At the DFT-r2SCAN level, Al5P2As2Sb (space group Imm2) shows a lowest zone-center optical phonon frequency (negative if imaginary) of 72.07 cm⁻¹, a κ_l,avg (300 K) of 30.74 W m-1 K-1 and a mean κ_lat of the monoisotopic crystal at room temperature of 31.02 W m-1 K-1.

At the DFT-PBEsol level, Ta2PtTi3 (space group R-3m) shows a lowest zone-center optical phonon frequency (negative if imaginary) of 77.10 cm⁻¹.

At the MACE-MPA-0 (machine-learned potential) level, PdAl (space group #198) (+0.75% shear strain between [110] and [001]) shows a lowest zone-center optical phonon frequency (negative if imaginary) of 103.9 cm⁻¹.

At the DFT-r2SCAN level, BaK2SnS2Se2 (space group #5) shows a lowest zone-center optical phonon frequency (negative if imaginary) of -34.56 cm⁻¹.

At the SOGGA11 level, RbKNaP (space group #186) (remark: doubtful: it relaxed to a cell whose proportions differ from the given one's by over 8%) shows a lowest zone-center optical phonon frequency (negative if imaginary) of -56.31 cm⁻¹.

At the SevenNet-0 (machine-learned potential) level, Ni3Ag (space group #221) shows a lowest zone-center optical phonon frequency (negative if imaginary) of 93.15 cm⁻¹.

At the DFT-r2SCAN level, Cd2ThS4 (space group #65) (on the lattice of Ca2ThS4) shows a lowest zone-center optical phonon frequency (negative if imaginary) of -115.3 cm⁻¹.

According to DFT-PBEsol, Cu4TiTe4 (space group #121) has a lowest zone-center optical phonon frequency (negative if imaginary) of 61.75 cm⁻¹.

According to PET-OMAD-S (machine-learned potential), Ag3SbTe3 (space group #161) has a lowest zone-center optical phonon frequency (negative if imaginary) of 19.62 cm⁻¹.

According to MACE-MPA-0 (machine-learned potential), Na2SiP2 (space group #72) has a lowest zone-center optical phonon frequency (negative if imaginary) of 46.67 cm⁻¹.

According to SevenNet-l3i5 (machine-learned potential), WRh3Al4 (space group Pmmm) has a lowest zone-center optical phonon frequency (negative if imaginary) of 76.29 cm⁻¹.

At the MACE-MPA-0 (machine-learned potential) level, W3Fe5 (space group #123) shows a lowest zone-center optical phonon frequency (negative if imaginary) of 65.15 cm⁻¹.

According to DFT-PBEsol, α-V2O5 (+1.5% shear strain between [010] and [100]) has a lowest zone-center optical phonon frequency (negative if imaginary) of 63.29 cm⁻¹, a relative permittivity ε_r (electronic contribution, averaged over directions) of 5.457 and a direction-averaged n(0) of 2.336. When unstrained V2O5 (Pmmn) is measured, the electronic permittivity is 4 and the refractive index is 2.42.

At the WC level, BaAlF6 (space group #225) shows a lowest zone-center optical phonon frequency (negative if imaginary) of 21.00 cm⁻¹.

At the DFT-PBEsol level, BaYS2F (space group #123) shows a lowest zone-center optical phonon frequency (negative if imaginary) of 28.96 cm⁻¹, a relative permittivity ε_r (electronic contribution, averaged over directions) of 5.139, a direction-averaged n(0) of 2.267 and a birefringence (n_e − n_o) of -0.302.

At the DFT-PBEsol level, ordered Mg0.75Zn0.25Se (space group #38) (+2% biaxial strain in the (010) plane, other dimensions held) shows a lowest zone-center optical phonon frequency (negative if imaginary) of 31.23 cm⁻¹, a relative permittivity ε_r (electronic contribution, averaged over directions) of 5.099 and a direction-averaged n(0) of 2.258.

According to DFT (LDA), ordered Hf0.5Ti0.5Al (space group #123) has a lowest zone-center optical phonon frequency (negative if imaginary) of 212.3 cm⁻¹.

At the DFT-PBEsol level, SrLi4P2 (space group R-3m) shows a lowest zone-center optical phonon frequency (negative if imaginary) of 118.5 cm⁻¹.

At the DFT-PBEsol level, BaCdOSe (space group P63mc) shows a lowest zone-center optical phonon frequency (negative if imaginary) of 41.51 cm⁻¹, a relative permittivity ε_r (electronic contribution, averaged over directions) of 5.664, a direction-averaged n(0) of 2.380 and a birefringence (n_e − n_o) of -0.275.

At the DFT-PBEsol level, Fr2BaSrF6 (space group Fm-3m) shows a lowest zone-center optical phonon frequency (negative if imaginary) of -71.82 cm⁻¹.

According to DFT-PBEsol, Zr3Sc3Ru2Pd4 (space group #139) (+1.6% biaxial strain in the (110) plane) has a lowest zone-center optical phonon frequency (negative if imaginary) of 69.07 cm⁻¹.

At the rVV10 level, Sb3Se2 (space group I4/mmm) shows a lowest zone-center optical phonon frequency (negative if imaginary) of -77.00 cm⁻¹.

According to DFT-PBEsol, BaAl4Ge2Si (space group #123) has a lowest zone-center optical phonon frequency (negative if imaginary) of 67.10 cm⁻¹, a phonon-limited basal-plane resistivity at room temperature of 19.41 uOhm cm, a c-axis resistivity due to electron-phonon scattering at room temperature of 112.1 uOhm cm, an electron-phonon coupling constant λ of 0.646 and an average distance an electron travels between collisions at room temperature of 7.706 nm.

According to DFT-HSE06, TaPt (space group #129) (+1.5% biaxial strain in the (100) plane) has a lowest zone-center optical phonon frequency (negative if imaginary) of 113.8 cm⁻¹.